Simulation summary

gas-phase protolysis SiH(N(CH3)2)3 + PH3 → CH3N(CH3)SiH(PH2)N(CH3)CH3 + HN(CH3)2 | ωB97X-D3(BJ) | activation entropy ΔS‡ at 298 K and 1 bar for the singlet pathway from isolated reactants -164.5 J/(mol K) | change in zero-point energy on going from the free reactants to the singlet transition state 14.1 kJ/mol